Calculated properties

Formula & Space group & Case & Method & Result \\
\hline
GaAl2C & R-3m & - & G0W0 from r2SCAN & G0W0 quasiparticle lifetime of electrons 2 eV above the Fermi level 16.0 fs; electron IMFP at 2 eV (G0W0) 17.1 nm; electron IMFP at 5 eV (G0W0) 3.1 nm; G0W0 hole lifetime at 2 eV 11.1 fs; hot-hole inelastic mean free path λ$_{h}$ at 2 eV from one-shot GW 7.8 nm \\
AgCd$_{3}$ & P-6m2 & - & G0W0 from r2SCAN & G0W0 quasiparticle lifetime of electrons 2 eV above the Fermi level 18.4 fs; electron IMFP at 2 eV (G0W0) 23.7 nm; electron IMFP at 5 eV (G0W0) 4.8 nm; G0W0 hole lifetime at 2 eV 11.8 fs; hot-hole inelastic mean free path λ$_{h}$ at 2 eV from one-shot GW 14.9 nm \\
InTe$_{3}$ & Cmcm & - & G0W0 from r2SCAN & G0W0 quasiparticle lifetime of electrons 2 eV above the Fermi level 6.4 fs; electron IMFP at 2 eV (G0W0) 6.0 nm; electron IMFP at 5 eV (G0W0) 2.2 nm; G0W0 hole lifetime at 2 eV 7.3 fs; hot-hole inelastic mean free path λ$_{h}$ at 2 eV from one-shot GW 5.2 nm \\
Pt$_{5}$Te$_{4}$ & P2$_{1}$/c & - & G0W0 from r2SCAN & G0W0 quasiparticle lifetime of electrons 2 eV above the Fermi level 7.5 fs; electron IMFP at 2 eV (G0W0) 2.7 nm; electron IMFP at 5 eV (G0W0) 1.1 nm; G0W0 hole lifetime at 2 eV 8.8 fs; hot-hole inelastic mean free path λ$_{h}$ at 2 eV from one-shot GW 1.4 nm \\
Mg3Ir2 & I4/mmm & start: r²SCAN & G0W0 from r2SCAN & G0W0 quasiparticle lifetime of electrons 2 eV above the Fermi level 7.3 fs; electron IMFP at 2 eV (G0W0) 5.2 nm; G0W0 hole lifetime at 2 eV 3.1 fs; hot-hole inelastic mean free path λ$_{h}$ at 2 eV from one-shot GW 0.9 nm; electron IMFP at 5 eV (G0W0) 1.9 nm \\
Zn$_{3}$Al & Pm-3m & - & G0W0 from r2SCAN & G0W0 quasiparticle lifetime of electrons 2 eV above the Fermi level 15.0 fs; electron IMFP at 2 eV (G0W0) 24.4 nm; electron IMFP at 5 eV (G0W0) 5.1 nm; G0W0 hole lifetime at 2 eV 12.2 fs; hot-hole inelastic mean free path λ$_{h}$ at 2 eV from one-shot GW 16.8 nm \\
Po$_{2}$Te & P-3m1 & - & G0W0 from r2SCAN & G0W0 quasiparticle lifetime of electrons 2 eV above the Fermi level 4.8 fs; electron IMFP at 2 eV (G0W0) 5.7 nm; electron IMFP at 5 eV (G0W0) 6.0 nm; G0W0 hole lifetime at 2 eV 6.1 fs; hot-hole inelastic mean free path λ$_{h}$ at 2 eV from one-shot GW 8.5 nm \\
Rh$_{2}$Si & Fm-3m & - & G0W0 from r2SCAN & G0W0 quasiparticle lifetime of electrons 2 eV above the Fermi level 8.2 fs; electron IMFP at 2 eV (G0W0) 6.5 nm; electron IMFP at 5 eV (G0W0) 2.4 nm; G0W0 hole lifetime at 2 eV 3.0 fs; hot-hole inelastic mean free path λ$_{h}$ at 2 eV from one-shot GW 1.0 nm \\